Computed values

transition state for the insertion reaction RhCl3 + GeH2 → Rh(GeH2Cl)Cl2 in the gas phase, singlet channel, step 2 out of 2 / ωB97X-D3(BJ) / Rh–Cl distance (bond broken in the reaction) 3.08 angstrom / Mayer bond order for the rhodium–chlorine bond that undergoes cleavage in the reaction 0.17 / r_Rh–Ge (bond formed during the reaction) 2.30 angstrom / Mayer bond index of the Rh-Ge bond that the reaction creates 0.91 / r_Ge–Cl (bond formed during the reaction) 2.18 angstrom / Mayer bond index of the Ge-Cl bond that the reaction creates 0.92
the reactant complex of the gas-phase oxidative addition Rh(acac) + SiHCl3 → RhH(SiCl3)(acac), triplet; acac: acetylacetonate / ωB97X-D3(BJ) / Rh–Cl bond length for the shorter additional bond between the two reactants 2.43 angstrom / Rh–Cl Mayer bond order (shorter extra bond linking the reactants) 0.52 / Rh···Cl separation in the longer of the additional bonds joining the reactants 2.56 angstrom / Mayer BO (Rh-Cl, longer additional reactant–reactant bond) 0.38 / net charge of the first reactant fragment from Hirshfeld population analysis 0.07 e / net spin population on the first reactant fragment 1.88